Calculated properties

DFT-r2SCAN predicts that Rh at the Σ13 (431)[-111] symmetric tilt grain boundary in bcc Mo (substituting on the most compressed Mo site, one solute atom per 1.01 nm²) (remark: this method missed its lab check) has a dopant or impurity segregation energy, bulk Mo substitutional site as zero (negative if trapped) of -1.03 eV.